1. wurtzite ZnO in P63mc, Ga on Zn's site next to Sn on Zn's site, charge +1: r²SCAN Bader partial charge q on one zinc atom lying 3.8 Å from the defect center 1.30 e, ⟨q$_{Bader}$⟩ over 3 Zn atoms at 4.3 Å from the defect centre 1.27 e, Bader partial charge q on one zinc atom lying 4.4 Å from the defect center 1.27 e, ⟨q$_{Bader}$⟩ over 2 Zn atoms at 4.6 Å from the defect centre 1.27 e